First-principles data

With r2SCAN-D4//ωB97X-D3(BJ), we obtain for the gas-phase dissociative ionization e⁻ + BMe(OH) → B(OH) + CH3⁺ + 2 e⁻ (remark: not checked against measurements) a thermodynamic energy threshold E$_{thr}$ at 0 K of 12.72 eV.
Calculations on the gas-phase ion-pair formation e⁻ + HfCpF2 → HfF2⁺ + Cp⁻ + e⁻ with PBE0-D3(BJ)//ωB97X-D3(BJ) (remark: not checked against measurements) yield a thermodynamic energy threshold E$_{thr}$ at 0 K of 10.23 eV.
Calculations on the gas-phase ion-pair formation e⁻ + SbHMe → SbMe⁺ + H⁻ + e⁻ with B2GP-PLYP-D3(BJ)//ωB97X-D3(BJ) (remark: not checked against measurements) yield a thermodynamic energy threshold E$_{thr}$ at 0 K of 9.93 eV.
Calculations on the gas-phase dissociative electron attachment e⁻ + WSF4 → WSF3⁻ + F with PBE0-D3(BJ)//ωB97X-D3(BJ) (remark: not checked against measurements) yield a thermodynamic energy threshold E$_{thr}$ at 0 K of 3.15 eV.
Calculations on the Sb(OH)$_{2}$⁺ + OH + 2e⁻ channel in electron ionization of gas-phase Sb(OH)$_{3}$ with B2GP-PLYP-D3(BJ)//ωB97X-D3(BJ) (remark: not checked against measurements) yield a thermodynamic energy threshold E$_{thr}$ at 0 K of 11.18 eV.
With r2SCAN-D4//ωB97X-D3(BJ), we obtain for the GeF⁺ + OH + 2e⁻ channel in electron ionization of gas-phase GeF(OH) (remark: not checked against measurements) a thermodynamic energy threshold E$_{thr}$ at 0 K of 12.19 eV.
Calculations on the reaction CCl$_{2}$Br(g) + e⁻ → CClBr⁺(g) + Cl(g) + 2e⁻ with r2SCAN-D4//ωB97X-D3(BJ) (remark: not checked against measurements) yield a thermodynamic energy threshold E$_{thr}$ at 0 K of 11.82 eV.
Calculations on the gas-phase dissociative electron attachment e⁻ + Ru(CO)3(PMe3) → Ru(CO)2(PMe3)⁻ + CO with B2GP-PLYP-D3(BJ)//ωB97X-D3(BJ) (remark: not checked against measurements) yield a thermodynamic energy threshold E$_{thr}$ at 0 K of 0.79 eV.
With r2SCAN-D4//ωB97X-D3(BJ), we obtain for the gas-phase dissociative electron attachment e⁻ + WF6 → WF5⁻ + F (remark: not checked against measurements) a thermodynamic energy threshold E$_{thr}$ at 0 K of 3.29 eV.
Calculations on the gas-phase dissociative electron attachment e⁻ + Mo(EtCp)(CO)(NO) → Mo(CO)(NO) + EtCp⁻ with ωB97M-V//ωB97X-D3(BJ) (remark: not checked against measurements; the double hybrid and the other functionals disagree; a ground state's spin is unsure) yield a thermodynamic energy threshold E$_{thr}$ at 0 K of 2.93 eV.
Calculations on the gas-phase dissociative ionization e⁻ + SiH(NMe2) → Si(NMe2) + H⁺ + 2 e⁻ with r2SCAN-D4//ωB97X-D3(BJ) (remark: not checked against measurements) yield a thermodynamic energy threshold E$_{thr}$ at 0 K of 16.67 eV.
Calculations on Cl⁻ formation from gaseous ScCl$_{3}$ by electron-induced ion-pair dissociation, leaving ScCl$_{2}$⁺ with r2SCAN-D4//ωB97X-D3(BJ) (remark: not checked against measurements) yield a thermodynamic energy threshold E$_{thr}$ at 0 K of 8.65 eV.
Calculations on the gas-phase ion-pair process e⁻ + VO(OH) → VO⁺ + OH⁻ + e⁻ with ωB97M-V//ωB97X-D3(BJ) (remark: not checked against measurements) yield a thermodynamic energy threshold E$_{thr}$ at 0 K of 10.06 eV.
Calculations on the Br-loss channel forming TeBr$_{2}$⁻ in DEA to gaseous TeBr$_{3}$ with CCSD(T)//ωB97X-D3(BJ) (remark: not checked against measurements) yield a thermodynamic energy threshold E$_{thr}$ at 0 K of -1.70 eV.
Calculations on the dissociative (e,2e) ionization of gas-phase SnH(CF$_{3}$) to CF$_{3}$⁺ and neutral SnH with r2SCAN-D4//ωB97X-D3(BJ) (remark: not checked against measurements) yield a thermodynamic energy threshold E$_{thr}$ at 0 K of 11.28 eV.
With r2SCAN-D4//ωB97X-D3(BJ), we obtain for the gas-phase dissociative ionization e⁻ + Ti(NCO)(OMe)3 → Ti(OMe)3 + NCO⁺ + 2 e⁻ (remark: not checked against measurements) a thermodynamic energy threshold E$_{thr}$ at 0 K of 16.25 eV.